Calculated properties

[r²SCAN] LiMgIn (space group P3m1): decomposition energy ΔEd (compound minus competing phases) = 44 meV atom⁻¹, density of states at the Fermi energy = 0.25 per eV per atom
[r²SCAN] BaCaO6Ti2 (space group No. 38): ρ = 4.82 g cm⁻³, decomposition energy ΔEd (compound minus competing phases) = 31 meV atom⁻¹, cohesive energy (E_coh) = 6.45 eV per atom
[r²SCAN, of the electrons alone, at long wavelengths] Ba3Ga3Ge2O14Ta (space group No. 150): RI = 1.855, birefringence δ = 0.041
[r²SCAN] Br6LiRb2Y elpasolite: ρ = 3.76 g cm⁻³, decomposition energy ΔEd (compound minus competing phases) = 9 meV atom⁻¹, cohesive energy (E_coh) = 3.56 eV per atom [observed: Br6LiRb2Y (phase not stated): density = 3.8 g/cm³ (Ce-doped)]
[r²SCAN] antiperovskite InLu3N: electron-phonon resistivity at 300 K = 23 uOhm cm
[r²SCAN] Ag3Ga (space group Pmmn): ρ = 9.66 g cm⁻³, decomposition energy ΔEd (compound minus competing phases) = 24 meV atom⁻¹, cohesive energy (E_coh) = 2.85 eV per atom, density of states at the Fermi energy = 0.31 per eV per atom
[r²SCAN] IK2NO3 (space group No. 160): ρ = 2.56 g cm⁻³, decomposition energy ΔEd (compound minus competing phases) = 19 meV atom⁻¹, cohesive energy (E_coh) = 3.53 eV per atom
[rev-vdW-DF2] FI2Sb (space group No. 44): ρ = 4.74 g cm⁻³, decomposition energy ΔEd (compound minus competing phases) = 58 meV atom⁻¹